Computed values

compound	symmetry	system	theory	remark	result
Mg-Pd-Al compound Mg4PdAl	#97	-	HSE06	doubtful: it includes the strain energy of another functional's geometry	formation enthalpy -0.36 eV/atom
lanthanum copper oxide (LaCu2O4)	#88	Cd atom occupying a Cu lattice site (Cd_Cu), 1/8 substitution	r2SCAN	-	total spin magnetic moment of the cell 3 μB
Mg-Zn-Sn compound Mg4ZnSn3	#123	-	PET-OMAD-S (machine-learned potential)	-	stiffness matrix element C44 10.48 GPa; Hill-averaged Poisson ratio 0.378; v_L (polycrystal) 3.614 km/s; polycrystalline transverse sound velocity 1.601 km/s; Debye temperature (elastic) 193.0 K
Ti-Pt-In compound Ti2Pt9In	#123	neutral Pt vacancy defect (Vac_Pt) (site 2 of 4), 24-atom supercell	r2SCAN	-	density of states within about 0.4 eV of the Fermi energy 0.388 states/eV per atom
Si2CN4	#41	Ni atom occupying a Si lattice site (Ni_Si), with 25% nickel	PBEsol+SOC	doubtful: the moment doesn't fit the electron count, so bands are partly filled on this k-mesh	total spin magnetic moment of the cell 2.217 μB; largest local spin magnetic moment μ_spin 1.290 μB; largest absolute orbital contribution to an atom's magnetic moment 0.082 μB
CaCo6Sb4	P-6m2	neutral Co vacancy (11-fold site), 33-atom cell, from the pure elements	r2SCAN+rVV10	doubtful: it includes the strain energy of another functional's geometry	formation energy E_f 0.38 eV
Ag3SiTe4	#31	-	PBEsol	-	Debye temperature (elastic) 144.8 K
niobium tungsten selenide (NbWSe4)	#51	-	BEEF-vdW	-	calculated band gap E_g 0.00 eV
Lu-Sc-Ni-Ga compound LuScNiGa	#139	-	r2SCAN	-	volume per atom 18.3 Å3/atom
titanium platinum nickel germanide (Ti3Pt2NiGe3)	#156	(11-20)-oriented surface, 4.1 Å thick film	LDA	-	E_vac − E_VBM 4.28 eV
InAlSe2	C2/c	(100) surface, 12.0 Å film	r2SCAN	-	E_vac − E_VBM 5.35 eV
ordered Sn0.5Ge0.25Si0.25	#11	-	HSE06	-	calculated minimum direct energy gap 0.592 eV
Hf-Co-Ga compound Hf3Co2Ga4	#143	neutral Co vacancy defect (Vac_Co) (next to 6 Ga and 3 Hf), 27-atom cell, chemical potentials of the pure elements	r2SCAN+rVV10	doubtful: it includes the strain energy of another functional's geometry	formation energy E_f 1.44 eV
CsCuAs	C2/m	-	LDA	-	volume per atom 28.0 Å3/atom
C11b AlCr2	#139	Lu atom occupying a Cr lattice site (Lu_Cr), 1/18 substitution	rVV10	-	substitutional energy 2.44 eV
ScGeNbO6	#102	-	HSE06	-	calculated maximum bandgap in the neighbourhood of the Fermi energy 3.732 eV; calculated HOMO-LUMO energy gap ΔE_HL 3.732 eV
Sn2PbSe2Te	#4	Bi atom occupying a Sn lattice site (Bi_Sn), 1/8 substitution	SCAN+rVV10	-	calculated maximum bandgap in the neighbourhood of the Fermi energy 0.334 eV; calculated HOMO-LUMO energy gap ΔE_HL 0.000 eV
Pt-Cu compound Pt2Cu	#156	Ag atom occupying a Pt lattice site (Ag_Pt) (site 1 of 4), 1/24 substitution	SOGGA11	doubtful: it includes the strain energy of another functional's geometry	substitutional energy 0.60 eV
Co-Ni-Cu-Al compound CoNiCu3Al5	#99	-	PBEsol	-	incompressibility 150 GPa
Nb-Pd-Au compound Nb5Pd4Au	#123	(110)-oriented surface, 5.9 Å thick film	HSE06	-	calculated band gap E_g 0.00 eV
V-W compound V4W3	#139	-	HSE06	-	density of states within about 0.2 eV of the Fermi energy 0.815 states/eV per atom
ordered Mg0.5Cd0.25Zn0.25Te	#160	(11-20)-oriented surface, 6.7 Å thick film	PBEsol	-	specific surface energy 0.34 J/m^2
CoNi2Cu	P4/mmm	(110) surface, 3.5 Å film	PBEsol+SOC	-	density of states within about 0.2 eV of the Fermi energy 1.231 states/eV per atom; largest local spin magnetic moment μ_spin 1.848 μB; largest absolute orbital contribution to an atom's magnetic moment 0.098 μB
calcium tin sulfide (Ca2SnS4)	#55	-	sX-LDA	-	calculated minimum direct energy gap 1.431 eV